Simulation summary

| compound | symmetry | case | theory | remark | substitution energy [eV] |
|---|---|---|---|---|---|
| hexagonal niobium diboride | - | La_Nb, substituted fraction x = 1/8 | mBEEF | doubtful: it includes the strain energy of another functional's geometry | 3.1 |
| orthorhombic ZnSiN2 | Pna21 | Sb substituting for Si, 1 in 8 | r2SCAN-L | doubtful: it includes the strain energy of another functional's geometry | 6.2 |
| BaSr3Ti4O12 | P4/mmm | K substituting for Sr (site 1 of 2), 1 in 6 | r2SCAN+rVV10 | - | 4.9 |
| CsCo2Se2 | I4/mmm, No. 139 | Br_Se, substituted fraction x = 1/10 | r2SCAN | doubtful | 0.0 |
| fergusonite yttrium orthoniobate | - | H_O (4-fold site), substituted fraction x = 1/16 | BEEF-vdW | - | 5.4 |
| TlSe-type In0.5Ga0.5Te | - | Sn_In, substituted fraction x = 1/8 | HSE06 | doubtful: it includes the strain energy of another functional's geometry | 0.9 |
| SnGe2Te3 | Cm, No. 8 | C_Ge (site 4 of 4), substituted fraction x = 1/12 | PBEsol | - | 4.2 |
| Ta2Nb7 | C2/m, No. 12 | W_Nb (site 1 of 4), substituted fraction x = 1/28 | r2SCAN+rVV10 | doubtful: it includes the strain energy of another functional's geometry | -0.1 |
| chalcopyrite CuAlS2 | I-42d | Ge substituting for Al, 1 in 8 | PBEsol | - | 2.7 |
| In3GaSb4 | C2 | Sn substituting for Sb (site 1 of 2), 1 in 12 | PBEsol | - | 0.1 |
| Pd5InSb | P4/mmm | Zn substituting for Pd (12-fold site), 1 in 20 | PBEsol | - | 0.5 |
| La4AuBr5 | C2/m | I substituting for Br (site 2 of 3), 1 in 15 | r2SCAN | - | 0.5 |
| ordered ScSe0.25S0.75 | Cmmm, No. 65 | Cl_S (site 1 of 2), substituted fraction x = 1/12 | SOGGA | doubtful: it includes the strain energy of another functional's geometry | 1.9 |
| NaMgLaWO6 | C2/m, No. 12 | Sr_Na, substituted fraction x = 1/4 | r2SCAN+D3(BJ) | - | -1.3 |
| MgSeO4 | Pnma | Au substituting for Mg, 1 in 8 | OFR2 | doubtful: it includes the strain energy of another functional's geometry | 7.3 |
| Ta2Nb4As3P3 | C2, No. 5 | Si_P (next to 3 Nb and 3 Ta), substituted fraction x = 1/9 | HSE06 | doubtful: it includes the strain energy of another functional's geometry | 1.6 |
| TiMo3S7Se | Pm, No. 6 | Te_S (site 6 of 7), substituted fraction x = 1/28 | vdW-DF2 | doubtful: it includes the strain energy of another functional's geometry | 1.5 |
| zircon-type scandium orthovanadate | I41/amd, No. 141 | Se_O, substituted fraction x = 1/24 | r2SCAN | - | 5.0 |
| Rb2B2Se7 | P-1, No. 2 | C_B, substituted fraction x = 1/8 | r2SCAN | - | 3.6 |
| InAl2As3 | Pmn21 | Sn substituting for In, 1 in 4 | PBEsol | doubtful | 0.9 |
| Ca2ScMoO6 | C2/m, No. 12 | Ta_Mo, substituted fraction x = 1/4 | HSE06 | doubtful: it includes the strain energy of another functional's geometry | -4.2 |
| scandium orthoaluminate perovskite | Pnma, No. 62 | As_Sc, substituted fraction x = 1/8 | r2SCAN | doubtful: it includes the strain energy of another functional's geometry | 7.7 |
| RbTlBr3 | R-3, No. 148 | Zn_Tl (site 1 of 2), substituted fraction x = 1/6 | PET-OMAD-S (machine-learned potential) | - | -0.4 |
| ScNi2P2 | P-3m1, No. 164 | Nb_Sc, substituted fraction x = 1/6 | HSE06 | - | 1.0 |
| As5P | Aem2 | Se substituting for P, 1 in 6 | r2SCAN | doubtful: it includes the strain energy of another functional's geometry | 0.5 |
| chalcopyrite CuGaS2 | I-42d | Zn substituting for Ga, 1 in 8 | PBEsol | - | 0.3 |
| MoVS3Se | Pmm2, No. 25 | P_S (site 2 of 3), substituted fraction x = 1/12 | r2SCAN+D3(BJ) | - | 1.9 |
| Sr2AuGe3 | Fmmm, No. 69 | Cd_Au, substituted fraction x = 1/4 | PET-OMAD-S (machine-learned potential) | - | 1.1 |
| FePt3 | P4/mmm, No. 123 | Zn_Pt (site 2 of 2), substituted fraction x = 1/24 | PBEsol | - | -0.5 |
| CN | Pnnm, No. 58 | Ga_N, substituted fraction x = 1/24 | r2SCAN | - | 5.9 |
| ordered Sc0.5Al0.5N | Pmc21, No. 26 | Hg_Al, substituted fraction x = 1/8 | HSE06 | doubtful: it includes the strain energy of another functional's geometry | 6.6 |
| Cr4TiSe8 | P-3m1, No. 164 | Te_Se (4-fold site), substituted fraction x = 1/16 | PET-OMat-S (machine-learned potential) | - | 0.5 |